Calculated properties

Crystal	Symmetry	System	Method	Remark	Result
bare Cu(111)	-	O atom (bonded to H and O, and to Cu of the surface) of intact adsorbed H2O2, coverage 1.14 per nm²	r²SCAN ΔSCF on r²SCAN+rVV10 geometries	not checked against measurements; at best metastable, as a reacted form is lower	O 1s BE shift from O bonded to H and O in H₂O₂ vapor, with the adsorbate-free surface's WF added -2.95 eV; initial-state part of the O 1s shift (relative to O bonded to H and O in gaseous H2O2, after adding the adsorbate-free surface's work function) 1.38 eV; final-state (screening) part of the O 1s shift (relative to O bonded to H and O in gaseous H2O2, after adding the adsorbate-free surface's work function) -4.33 eV
amorphous In-Ga-Zn-O (In:Ga:Zn = 3:1:1)	-	In atom (with a share of the trapped electrons; neighbours O at 2.15, 2.19, 2.27 and 2.31 Å; nearest metal In at 2.78 Å; 1.77 Å from the defect) at an O vacancy holding one H (charge -1; as H on metal; the missing O was bonded to 3 In; nearest metals In at 1.8 Å, In at 2.0 Å, In at 2.5 Å, Zn at 2.6 Å and In at 3.6 Å)	HSE06 on r²SCAN geometries	such values missed their lab check, which had only other elements; a learned potential made the glass; metals trap two of the electrons, and in HSE06 such forms are almost never as stable as charge +1	¹¹⁵In nuclear quadrupole coupling constant (C_Q) -223 MHz; quadrupolar asymmetry parameter ηQ 0.61
wurtzite gallium(III) nitride	-	(Gaᵢ + As_N) complex, charge +3, atom: Ga with 3 N at 1.96 to 1.98 Å, 6 Ga at 2.45 to 2.62 Å and 1 As at 2.46 Å, part of the defect	HSE06 ΔSCF on r²SCAN geometries	such values missed their lab check, which had only other elements	Ga 2p core-level shift relative to the perfect crystal 2.69 eV
InGaZnO₄ in the amorphous state	-	Ga atom (bonded to 4 O at 1.82 to 1.87 Å), quenched structure 8, no defects	HSE06 on r²SCAN geometries	such values missed their lab check; a learned potential made the glass	nuclear quadrupole coupling constant C_Q of ⁷¹Ga 13.7 MHz
surface reaction cyclo[C(CH(CH₃)₂)CH₂CH₂C(CH₃)CHCH](a) → cyclo[C(CH(CH₃)₂)CHCH₂C(CH₃)CHCH](a) + H(a) on the Ru(0001) facet	-	-	RPBE//rev-vdW-DF2	not checked against measurements	reaction energy at infinite separation of the adsorbed species -0.68 eV
the gas-phase reaction Ir(Me-amd)(C2H4)2 + NH3 → Ir(NH2)(C2H4)2 + HMe-amd	-	Me-amd: N,N'-dimethylacetamidinato	transition-state theory on CCSD(T)//PBE0-D3(BJ)	not checked against measurements; the saddle lies below the separated products; the reactants first form a complex; the barrier from the reactants' complex may be much higher	log10 of the pseudo-first-order rate coefficient (s⁻¹) at 200 °C under 100 Pa of the co-reactant -7.6; log10 of the pseudo-first-order rate coefficient (s⁻¹) at 300 °C under 100 Pa of the co-reactant -4.7; log10 of the pseudo-first-order rate coefficient (s⁻¹) at 400 °C under 100 Pa of the co-reactant -2.6
β-silicon nitride	P6₃/m, No. 176	Pt_Si, M_tot = 0 μ_B at q = -2, M_tot = 1 μ_B at q = -3	HISS	the spin is unsure; such barriers missed their lab check, and real ones can be far lower	classical barrier to electron trapping by the defect in charge state -2, from configuration-coordinate curves 1.03 eV; Eb (Marcus), electron capture, q = -2 0.24 eV; Marcus barrier height for hole trapping at the defect with charge -3 1.96 eV
gaseous ZrClBr2	-	name: dibromochlorozirconium	PBE0-D3(BJ)//ωB97X-D3(BJ)	not checked against measurements; a ground state's spin is unsure	adiabatic electron affinity (AEA) 1.48 eV; anion VDE 1.77 eV